Ge2S3Se (space group Cm) by HLE17 => electron effective mass 0.74 m0